First-principles data

[r²SCAN molecular dynamics] reconstructed m-HfO2(001) (initially bare) with 2.8 per nm² of O→2 Cl substitutions, recoil ejection of Cl from the surface, kick along the outward normal to the Cl atom, which has 3 Cl-Hf bonds to the surface and lies 2.26 Å below the highest atom, 1.06 nm² cell at 0 K, one trajectory after a recoil of 7.568 eV: restoring force on Cl at 8.37 fs = 1.24 eV/Å, restoring force on Cl at 17.2 fs = 2.11 eV/Å, restoring force on Cl at 25.15 fs = 2.33 eV/Å, restoring force on Cl at 35.73 fs = 1.92 eV/Å, restoring force on Cl at 47.66 fs = 1.41 eV/Å, restoring force on Cl at 58.66 fs = 1.15 eV/Å
[rev-vdW-DF2] top-layer PtSSe (S-Pt-Se from the bottom) over bottom-layer GaS, AbbA BcA stacking, sites lettered from the bottom, anions in capitals, strained to a common lattice (remark: not checked against measurements; sensitive to the choice of valence shells): spacing of the atomic planes bounding the van der Waals gap = 2.920 Å
[HSE06 ΔSCF on r²SCAN+rVV10 geometries] (101) surface of α-cristobalite SiO2 with NH2 at a coverage of 4.9 nm⁻², Cl atom (no bond to the surface; accepting 3 H bonds from N) of reacted HCl (split into Cl (with no bond to the surface) and H (on N)), coverage 0.61 per nm² (remark: not checked against measurements; one of several forms of this termination; the surface is metastable, as it has a lower form; other products may be lower): Cl 2p3/2 XPS chemical shift referenced to the Cl atom bonded to H in the free HCl molecule = -6.11 eV
[transition-state theory on PBEsol with r²SCAN+rVV10's prefactor] Ir/Ir(111), single adatom at a B-type step with alternating Ir and Ti edge atoms (remark: the same calculation in r2SCAN+rVV10 missed its lab check on barriers; the adatom is metastable, as it's lower once it enters or rearranges the surface; the added element's arrangement is assumed; the prefactor is assumed, and may be tenfold off; only a scale, as the barrier is under 3 kT): exchange-mediated step-descent rate per path, 400 °C = 1.3e+11 s⁻¹
[r2SCAN] MoN in #62, scandium diffusion via vacancies, on Mo's site, paired with a vacancy of Mo, axes b < c < a (remark: a structure wasn't relaxed in its final electronic state): QB(Sc, TS) from Bader charge analysis = 1.76 e, Sc magnetic moment at the saddle point = 0.02 μ_B, transition-state relaxation volume = 1.0 Å3, nearest scandium-nitrogen distance at the transition state = 2.15 Å, nearest scandium-molybdenum distance at the transition state = 2.78 Å
[HISS] Si vacancy near the Si4O5N2/Si(001) interface, 3.4 Å into the Si from interface 1 (remark: one site in one model; a nearby site is lower; a lower state of another sort isn't counted; a broken-symmetry spin state; the same calculation in HSE06 missed its lab check): (+1/0) charge transition level above the Si VBM = 0.19 eV, (0/-1) charge transition level above the Si VBM = 1.08 eV
[PBEsol on r²SCAN geometries] Pt/a-Al2O3/Pt junction with (111)-oriented electrodes, model's 3 O atoms bonded to two Al in the amorphous Al2O3 in a stack (remark: atoms' shifts narrowly missed their lab check; one small model of the interface; the shift's zero is unsure by a few tenths of an eV): mean O 1s binding energy shift in the initial-state approximation, relative to the average binding energy in amorphous Al2O3 at 3–5.5 Å from the metal = -0.98 eV, O 1s ΔBE (initial state, min) vs. the a-Al2O3 average at 3–5.5 Å from the metal = -1.03 eV, maximum initial-state O 1s binding energy minus the mean value in the amorphous Al2O3 layer 3–5.5 Å from the metal = -0.91 eV
[HSE06 ΔSCF on r²SCAN geometries] wurtzite ZnO in #186, complex of a fluorine-on-oxygen substitution and a silver-on-zinc substitution (FO–AgZn), charge 0, atom: Ag with 3 O at 2.23 Å and 1 F at 2.55 Å, part of the defect (remark: such values missed their lab check, which had only other elements): Ag 3d XPS chemical shift vs. Ag on the Zn site (q = -1) = 0.85 eV